{"compound": "Si vacancy near the interface of pseudomorphic Si₀.₇₅Ge₀.₂₅ on Si(001)", "system": "3.4 Å into the Si0.75Ge0.25 from interface 1, at a site bonded to 4 Si", "method": "HISS", "remark": "one site in one model; a nearby site is lower; a lower state of another sort isn't counted; the same calculation in HSE06 missed its lab check", "thermodynamic charge-state transition energy (+1/0) from the valence band top of Si₀.₇₅Ge₀.₂₅ [eV]": 0.04, "thermodynamic charge-state transition energy (0/-2) from the valence band top of Si₀.₇₅Ge₀.₂₅ [eV]": 0.61}
{"compound": "O vacancy with added 2 H near the interface of HfO2/SiO2 on Si0.75Ge0.25(001) strained to Si", "system": "0.1 Å into the amorphous SiO2 from interface 1, the upper (001) face of Si0.75Ge0.25 against SiO2", "method": "DFT (r2SCAN)", "remark": "one site in one model; one charge is only metastable; the passivant doesn't stay bonded at the defect; its depth differs with its charge; the same calculation in HSE06 missed its lab check", "thermodynamic charge-state transition energy (+2/+1) from the valence band top of Si₀.₇₅Ge₀.₂₅ [eV]": -0.24, "thermodynamic charge-state transition energy (+2/0) from the valence band top of Si₀.₇₅Ge₀.₂₅ [eV]": -1.52}
{"compound": "SiO₂ on Si₀.₇₅Ge₀.₂₅(001) coherently strained to Si", "system": "Si dangling bond (backed by two Si and one Ge, a model of the Pb1 centre) near the interface, 1.0 Å into the Si0.75Ge0.25 from interface 1", "method": "TASK", "remark": "one site in one model; the same calculation in HSE06 failed its lab check on Si and SiC", "thermodynamic charge-state transition energy (0/-1) from the valence band top of Si₀.₇₅Ge₀.₂₅ [eV]": 0.63}